When Mg2NbN3 (C2/m) is calculated with r²SCAN, of the electrons alone, at long wavelengths, the n is 2.890 and the double refraction is 0.455.

When Na2 Rh1 Sb1 (F4̄3m) is calculated with r2SCAN meta-GGA, the V/N is 18.9 Å3/atom.

We ran r2SCAN meta-GGA on La2YFeN4 (Pmmm) and found that its theoretical density is 6.64 g cm⁻³, its cohesive energy is 5.81 eV/atom and its total density of states (TDOS) at E_F is 0.022 per eV per atom.

We ran PET-OMAD, anharmonic (SCPH), on a structure that the potential relaxed and DFT didn't on K2Pt (Pnma) (temperature: 600) and found that its lowest static mode wavenumber in the superlattice at 600 K from SCPH using a machine-learned force field is 15 cm-1, its static ω of the softest cell-doubling phonon (T = 600 K, SCPH, ML potential) is 18 cm-1, its static SCPH frequency of the lowest zone-center optical mode at 600 K using an MLIP is 26 cm-1, its degree of anharmonicity σ at 600 K from SCPH with a machine-learning potential is 0.49, its volume at 600 K from SCPH with a machine-learned potential is 33.06 Å3/atom and its MLIP-based SCPH lattice vibrational free energy at 600 K is -268.6 meV per atom.

When Ca1 Cu1 Li6 (P4/mmm) is calculated with r2SCAN meta-GGA, the maximum phonon frequency ω_max at the Gamma point (no NAC) is 401 cm-1, the lowest optical phonon frequency is 55 cm-1 and the frequency of Ca vibrating in phase with its periodic images is 87 cm-1.

When lutetium oxide fluoride (R3̄m) is calculated with PBEsol, harmonic, the lowest non-acoustic phonon frequency at Γ using the PBEsol functional (negative values denote imaginary modes) is 98 cm-1, the ω_max(Γ) (PBEsol, no NAC) is 488 cm-1, the lowest phonon frequency at cell-doubling q-points (PBEsol, negative if imaginary) is 56 cm-1, the largest imaginary phonon frequency from PBEsol (shown as negative, 0 if none) is 0 cm-1, the upper edge of the PBEsol phonon spectrum is 577 cm-1 and the ⟨ω_ph⟩ from PBEsol is 287 cm-1.

When Ga1 In1 O6 Te1 (P312) is calculated with HSE06 hybrid DFT, the V/N is 11.4 Å3/atom.

We ran r2SCAN meta-GGA on Ta2Be (I4/mcm) and found that its theoretical density is 13.92 g cm⁻³, its signed distance to the hull of all other phases (positive above) is -16 meV per atom, its cohesive energy is 6.76 eV/atom and its total density of states (TDOS) at E_F is 0.58 per eV per atom.